Simulation summary

Mg replacing Ga, with added H, close to the interface of the a-SiO₂/a-InGaZnO₄ heterostructure, model no. 2, 3.9 Å into the amorphous InGaZnO4 from interface 1 by HSE06 (remark: one site in one model; a metastable level; this method missed its lab check) → transition level above valence band of amorphous InGaZnO4 (+2/+1) 1.57 eV